{"compound": "Ru", "space_group": "P63/mmc", "system": "Ar on Ru's site", "method": "LAK + defect scattering theory", "isotropic average of the dilute-limit defect resistivity per at.% [μΩ cm per at.%]": 11.5}
{"compound": "Mo(110), with half a layer of O in threefold hollows (2×1)", "system": "O atom (bonded to C, and to 2 Mo of the surface) of intact adsorbed acetone, coverage 0.89 per nm²", "method": "PBEsol ΔSCF on r2SCAN+rVV10 geometries", "BE(O 1s) relative to the Fermi edge with single-line experimental calibration [eV]": 532.73}
{"compound": "adsorbate-free Si(100) with p(2×2) dimer buckling", "system": "reaction SnCl4 → SnCl3* + Cl*, 1.18 nm² surface unit cell", "method": "HSE06-D3(BJ)//r2SCAN+rVV10", "remark": "not checked against measurements", "reaction energy to the adsorbed products, relative to the separated reactants [eV]": -3.45}
{"compound": "4H-SiC", "space_group": "P63mc", "system": "F on C's site next to N on C's site, 4H polytype, charge +1, spin 1/2, on the hexagonal site of C and the quasi-cubic site of C, about C1 symmetry, nucleus: C with 4 Si at 1.88 to 1.91 Å, 4.87 Å from the atom with the most spin", "method": "r2SCAN on HSE06 geometries", "remark": "this charge is never the stable one; in a test radical the isotropic part was over 25% off the all-electron value", "A_iso(¹³C) [MHz]": 29.9, "dipolar ¹³C hyperfine coupling constant T (A∥ = a_iso + 2T) [MHz]": 3.53}
{"compound": "amorphous Cu50Zr50 with one added Ir atom", "system": "seeded in the largest open-volume sites and relaxed, site-averaged", "method": "r²SCAN", "remark": "this method missed its lab check; a learned potential made the glass; some hops end in hardly any well; other atoms move most in some hops; single hops understate the barrier to diffusion", "migration barrier of the lowest-energy single hop, relative to its starting site [eV]": 0.64}
{"compound": "amorphous InGaZnO4 of low density (5.24 g/cm³)", "system": "O atom (neighbours Ga at 1.85 Å (which has 4 O), Ga at 1.85 Å (3 O), In at 2.25 Å (6 O), In at 2.47 Å (6 O); 2.79 Å from the defect) at an O vacancy holding two H (charge 0; as two H on metals; the missing O was bonded to 2 Ga and 1 Zn; nearest metals Ga at 1.9 Å, Zn at 2.1 Å, Ga at 2.2 Å, In at 3.4 Å and Ga at 3.7 Å)", "method": "LAK on r2SCAN geometries", "remark": "such values missed their lab check; a learned potential made the glass", "¹⁷O quadrupole coupling constant (C_Q) [MHz]": -1.66, "electric field gradient asymmetry parameter": 0.34}
{"compound": "OH/H-terminated GaAs(110) (one OH on each surface Ga, one H on each surface As)", "system": "band of the bend of AsH bonded to three Ga (12 modes per cell), 1.4 nm² supercell", "method": "r2SCAN+rVV10", "harmonic wave number of the lowest-energy mode in the band [cm-1]": 535, "ν̃_harm of the band's highest-wavenumber component [cm-1]": 572}
{"compound": "a-Al2O3 (7.2 OH/nm²)", "system": "reaction O-[C4H12NSi]* + MoOF4 → O-MoOF3* + [C4H12NSi]F at a full inhibitor layer of bis(dimethylamino)dimethylsilane (bound by SiMe2(NMe2)2 + H* → SiC4H12N* + C2H7N; 1.8 per nm²), less one molecule per cell,, 1.11 nm² supercell, gas pressure 10 Pa", "method": "transition-state theory on optB88-vdW//r2SCAN+rVV10", "remark": "not checked against measurements; from a constrained structure, not a true saddle; one patch of a glass that a learned potential made; other bonds change too; the slab has a lower form; with estimated vibrations", "log10 of the net rate per site in s⁻¹ at 250 °C, for this reaction in the absence of competing ones": 4.2, "log10 of the net rate per site in s⁻¹ at 400 °C, for this reaction in the absence of competing ones": 4.2, "log10 of the net rate per site in s⁻¹ at 550 °C, for this reaction in the absence of competing ones": 4.1}
{"compound": "thermal ABC-type ALD of Mo3Si (A = MoBr4, B = SiHCl3, C = H2) on Si-terminated Mo3Si(110)", "system": "doses: 10 Pa for 2 s then 100 Pa for 10 s then 100 Pa for 10 s, with 5 s purges", "method": "a mean-field microkinetic model on r2SCAN+rVV10//rev-vdW-DF2 (worse than guessing on published processes)", "remark": "this model missed its lab check; growth from the precursor alone may be false; no growth of Mo3Si; that may be false, as this functional puts deposition too far uphill; not yet steady", "net Mo growth per cycle at 100 °C [atoms/nm²]": 0.027, "net Si growth per cycle at 100 °C [atoms/nm²]": 0.054}
{"compound": "bare MgO(100) slab", "system": "etch step CH3F(g) → CH3 (on 1 O) + F (on 1 Mg) (CH3F breaking its C-F bond), 1.41 nm² supercell", "method": "r2SCAN+rVV10", "out-of-plane dipole change per cell with the reaction products still adsorbed (relative to the surface before reaction, positive outwards) [e Å]": -0.53}
{"compound": "CaTiO3 with the perovskite structure", "system": "Pnma phase, (111) film biaxially strained by 0%", "method": "r2SCAN+rVV10", "remark": "not checked against measurements; its symmetry isn't settled", "O contribution to the valence band maximum": 0.96, "normalised weight w_Ti at the conduction band edge": 0.94, "normalised weight w_O at the conduction band edge": 0.05}
{"compound": "H-covered Ge(111)", "system": "reaction GeH3(g) + H* → GeH4(g) (abstraction by a radical) at a surface Ge atom, 1.25 nm² cell", "method": "r2SCAN+rVV10", "d(Ge–H) at the TS (bond formed) [Å]": 2.27, "d(Ge–H) at the TS (bond cleaved) [Å]": 1.59, "lower bound on the imaginary frequency of the transition state [cm-1]": 568}